DFT results

scalar-relativistic r2SCAN run on an isolated pair of neutral Ag and In atoms, lowest electronic state found, spin-unrestricted finished: S² expectation value at an internuclear distance of 1.4 Å = 2.01, S² expectation value at an internuclear distance of 1.5 Å = 2.01, S² expectation value at an internuclear distance of 1.6 Å = 0.00, S² expectation value at an internuclear distance of 1.8 Å = 0.00, S² expectation value at an internuclear distance of 2 Å = 0.00, S² expectation value at an internuclear distance of 2.2 Å = 0.00
scalar-relativistic r2SCAN run on an isolated pair of neutral Li and Xe atoms, lowest electronic state found, spin-unrestricted finished: S² expectation value at an internuclear distance of 2.4 Å = 0.75, S² expectation value at an internuclear distance of 2.6 Å = 0.75, S² expectation value at an internuclear distance of 2.8 Å = 0.75, S² expectation value at an internuclear distance of 3 Å = 0.75, S² expectation value at an internuclear distance of 3.25 Å = 0.75, S² expectation value at an internuclear distance of 3.5 Å = 0.75
scalar-relativistic r2SCAN run on free pair of neutral scandium and arsenic atoms, spin treatment: unrestricted, state: lowest found finished: S² expectation value at an internuclear distance of 2 Å = 0.00, S² expectation value at an internuclear distance of 2.2 Å = 0.00
scalar-relativistic r2SCAN run on free pair of neutral sodium and barium atoms, spin treatment: unrestricted, state: lowest found finished: S² expectation value at an internuclear distance of 3 Å = 0.96, S² expectation value at an internuclear distance of 3.25 Å = 0.78, S² expectation value at an internuclear distance of 3.5 Å = 0.80
scalar-relativistic r2SCAN run on free pair of neutral potassium and iodine atoms, spin treatment: unrestricted, state: lowest found finished: S² expectation value at an internuclear distance of 2 Å = 0.00, S² expectation value at an internuclear distance of 2.2 Å = 0.00, S² expectation value at an internuclear distance of 2.4 Å = 0.00, S² expectation value at an internuclear distance of 2.6 Å = 0.00
scalar-relativistic r2SCAN run on free pair of neutral nitrogen and ruthenium atoms, spin treatment: unrestricted, state: lowest found finished: S² expectation value at an internuclear distance of 0.15 Å = 3.75, S² expectation value at an internuclear distance of 0.2 Å = 0.75, S² expectation value at an internuclear distance of 0.25 Å = 0.75, S² expectation value at an internuclear distance of 0.3 Å = 0.75, S² expectation value at an internuclear distance of 0.35 Å = 0.75, S² expectation value at an internuclear distance of 0.4 Å = 0.76
scalar-relativistic r2SCAN run on free pair of neutral molybdenum and lutetium atoms, spin treatment: unrestricted, state: lowest found finished: S² expectation value at an internuclear distance of 1.4 Å = 0.75, S² expectation value at an internuclear distance of 1.5 Å = 0.76, S² expectation value at an internuclear distance of 1.6 Å = 0.76, S² expectation value at an internuclear distance of 1.8 Å = 3.79, S² expectation value at an internuclear distance of 2 Å = 3.88, S² expectation value at an internuclear distance of 2.2 Å = 3.97
scalar-relativistic r2SCAN run on free pair of neutral tellurium and cesium atoms, spin treatment: unrestricted, state: lowest found finished: S² expectation value at an internuclear distance of 0.8 Å = 8.75, S² expectation value at an internuclear distance of 0.9 Å = 1.79, S² expectation value at an internuclear distance of 1 Å = 0.75, S² expectation value at an internuclear distance of 1.1 Å = 0.75, S² expectation value at an internuclear distance of 1.2 Å = 0.75, S² expectation value at an internuclear distance of 1.3 Å = 0.75
scalar-relativistic r2SCAN run on free pair of neutral oxygen and rubidium atoms, spin treatment: unrestricted, state: lowest found finished: S² expectation value at an internuclear distance of 1 Å = 0.75, S² expectation value at an internuclear distance of 1.1 Å = 0.75, S² expectation value at an internuclear distance of 1.2 Å = 0.75, S² expectation value at an internuclear distance of 1.3 Å = 0.75, S² expectation value at an internuclear distance of 1.4 Å = 0.75, S² expectation value at an internuclear distance of 1.5 Å = 0.75
scalar-relativistic r2SCAN run on free pair of neutral silicon and xenon atoms, spin treatment: unrestricted, state: lowest found finished: S² expectation value at an internuclear distance of 0.6 Å = 2.01, S² expectation value at an internuclear distance of 0.7 Å = 2.02, S² expectation value at an internuclear distance of 0.8 Å = 2.06, S² expectation value at an internuclear distance of 0.9 Å = 2.01, S² expectation value at an internuclear distance of 1 Å = 2.01, S² expectation value at an internuclear distance of 1.1 Å = 2.02
scalar-relativistic r2SCAN run on an isolated pair of neutral V and Rh atoms, lowest electronic state found, spin-unrestricted finished: S² expectation value at an internuclear distance of 1.2 Å = 2.01, S² expectation value at an internuclear distance of 1.3 Å = 2.01, S² expectation value at an internuclear distance of 1.4 Å = 2.04, S² expectation value at an internuclear distance of 1.5 Å = 2.19, S² expectation value at an internuclear distance of 1.6 Å = 2.20, S² expectation value at an internuclear distance of 1.8 Å = 2.22
scalar-relativistic r2SCAN run on an isolated pair of neutral Rb and Ru atoms, lowest electronic state found, spin-unrestricted finished: S² expectation value at an internuclear distance of 1.3 Å = 0.75, S² expectation value at an internuclear distance of 1.4 Å = 0.76, S² expectation value at an internuclear distance of 1.5 Å = 0.75, S² expectation value at an internuclear distance of 1.6 Å = 0.75, S² expectation value at an internuclear distance of 1.8 Å = 0.76, S² expectation value at an internuclear distance of 2 Å = 0.80
scalar-relativistic r2SCAN run on free pair of neutral chromium and palladium atoms, spin treatment: unrestricted, state: lowest found finished: S² expectation value at an internuclear distance of 0.25 Å = 2.00, S² expectation value at an internuclear distance of 0.3 Å = 0.00, S² expectation value at an internuclear distance of 0.35 Å = 0.00, S² expectation value at an internuclear distance of 0.4 Å = 2.01, S² expectation value at an internuclear distance of 0.45 Å = 2.01, S² expectation value at an internuclear distance of 0.5 Å = 2.02
scalar-relativistic r2SCAN run on free pair of neutral phosphorus and potassium atoms, spin treatment: unrestricted, state: lowest found finished: S² expectation value at an internuclear distance of 0.45 Å = 0.00, S² expectation value at an internuclear distance of 0.5 Å = 0.00, S² expectation value at an internuclear distance of 0.6 Å = 0.00, S² expectation value at an internuclear distance of 0.7 Å = 2.01, S² expectation value at an internuclear distance of 0.8 Å = 6.02, S² expectation value at an internuclear distance of 0.9 Å = 0.00
scalar-relativistic r2SCAN run on an isolated pair of neutral Cl and Sr atoms, lowest electronic state found, spin-unrestricted finished: S² expectation value at an internuclear distance of 0.5 Å = 0.75, S² expectation value at an internuclear distance of 0.6 Å = 0.75, S² expectation value at an internuclear distance of 0.7 Å = 0.75, S² expectation value at an internuclear distance of 0.8 Å = 0.75, S² expectation value at an internuclear distance of 0.9 Å = 0.75, S² expectation value at an internuclear distance of 1 Å = 3.75
scalar-relativistic r2SCAN run on free pair of neutral helium and cadmium atoms, spin treatment: unrestricted, state: lowest found finished: S² expectation value at an internuclear distance of 0.07 Å = 2.01, S² expectation value at an internuclear distance of 0.1 Å = 2.00, S² expectation value at an internuclear distance of 0.125 Å = 2.00, S² expectation value at an internuclear distance of 0.15 Å = 2.00, S² expectation value at an internuclear distance of 0.2 Å = 2.00, S² expectation value at an internuclear distance of 0.25 Å = 2.00
scalar-relativistic r2SCAN run on an isolated pair of neutral Mg and Ir atoms, lowest electronic state found, spin-unrestricted finished: S² expectation value at an internuclear distance of 0.6 Å = 0.94, S² expectation value at an internuclear distance of 0.7 Å = 2.25, S² expectation value at an internuclear distance of 0.8 Å = 1.26, S² expectation value at an internuclear distance of 0.9 Å = 0.77, S² expectation value at an internuclear distance of 1 Å = 0.76, S² expectation value at an internuclear distance of 1.1 Å = 0.75
scalar-relativistic r2SCAN run on free pair of neutral nickel and silver atoms, spin treatment: unrestricted, state: lowest found finished: S² expectation value at an internuclear distance of 0.7 Å = 0.77, S² expectation value at an internuclear distance of 0.8 Å = 0.77, S² expectation value at an internuclear distance of 0.9 Å = 0.80, S² expectation value at an internuclear distance of 1 Å = 0.86, S² expectation value at an internuclear distance of 1.1 Å = 0.77, S² expectation value at an internuclear distance of 1.2 Å = 0.76
scalar-relativistic r2SCAN run on an isolated pair of neutral Kr and Te atoms, lowest electronic state found, spin-unrestricted finished: S² expectation value at an internuclear distance of 0.3 Å = 6.03, S² expectation value at an internuclear distance of 0.35 Å = 6.02, S² expectation value at an internuclear distance of 0.4 Å = 2.00, S² expectation value at an internuclear distance of 0.45 Å = 6.01, S² expectation value at an internuclear distance of 0.5 Å = 6.01, S² expectation value at an internuclear distance of 0.6 Å = 6.01
scalar-relativistic r2SCAN run on free pair of neutral sodium and gallium atoms, spin treatment: unrestricted, state: lowest found finished: S² expectation value at an internuclear distance of 1 Å = 2.02, S² expectation value at an internuclear distance of 1.1 Å = 2.02, S² expectation value at an internuclear distance of 1.2 Å = 2.02, S² expectation value at an internuclear distance of 1.3 Å = 2.02, S² expectation value at an internuclear distance of 1.4 Å = 2.01, S² expectation value at an internuclear distance of 1.5 Å = 2.01
scalar-relativistic r2SCAN run on free pair of neutral sodium and iron atoms, spin treatment: unrestricted, state: lowest found finished: S² expectation value at an internuclear distance of 0.15 Å = 0.78, S² expectation value at an internuclear distance of 0.2 Å = 0.77, S² expectation value at an internuclear distance of 0.25 Å = 0.75, S² expectation value at an internuclear distance of 0.3 Å = 0.75, S² expectation value at an internuclear distance of 0.35 Å = 0.78, S² expectation value at an internuclear distance of 0.4 Å = 0.78
scalar-relativistic r2SCAN run on free pair of neutral germanium and silver atoms, spin treatment: unrestricted, state: lowest found finished: S² expectation value at an internuclear distance of 2.2 Å = 0.76
scalar-relativistic r2SCAN run on an isolated pair of neutral C and Ag atoms, lowest electronic state found, spin-unrestricted finished: S² expectation value at an internuclear distance of 1.6 Å = 3.77, S² expectation value at an internuclear distance of 1.8 Å = 3.77
scalar-relativistic r2SCAN run on an isolated pair of neutral B and Ne atoms, lowest electronic state found, spin-unrestricted finished: S² expectation value at an internuclear distance of 2 Å = 0.76, S² expectation value at an internuclear distance of 2.2 Å = 0.76, S² expectation value at an internuclear distance of 2.4 Å = 0.76, S² expectation value at an internuclear distance of 2.6 Å = 0.76